When InGaAl2NP3 (space group Cm) is calculated with MACE-MPA-0 (machine-learned potential), the enthalpy of mixing ΔH_mix from the P3m1 end members In2Al2NP3 and Ga2Al2NP3 is -6.738 meV/atom.